| Formula | System | Theory | Kinetic energy of the SiO centre-of-mass motion normal to the surface after 6.9 fs [eV] | Kinetic energy of the SiO centre-of-mass motion normal to the surface after 15.03 fs [eV] | Kinetic energy of the SiO centre-of-mass motion normal to the surface after 25.76 fs [eV] | Kinetic energy of the SiO centre-of-mass motion normal to the surface after 41.68 fs [eV] | Kinetic energy of the SiO centre-of-mass motion normal to the surface after 62.26 fs [eV] | Kinetic energy of the SiO centre-of-mass motion normal to the surface after 84.2 fs [eV] |
|---|---|---|---|---|---|---|---|---|
| originally bare β-Si₃N₄(101̄0) where 2 N were replaced by 3 O at 0.8 per nm² | recoil ejection of SiO from the surface, SiO (bridging ligands included) given a 14.74 eV kick normal to and out of the surface, 3 Si-N and 1 O-Si bonds to the surface, Si lying 1.21 Å below the top atom, 1.32 nm² lateral cell, 0 K, one MD run | r2SCAN molecular dynamics | 11.73 | 6.92 | 3.43 | 1.66 | 1.11 | 1.12 |